Computed values

crystal	space group	functional	bulk modulus B [GPa]
CuAsN2	I-42d	vdW-DF2	112
TiFePd2	I4/mmm	PBEsol	191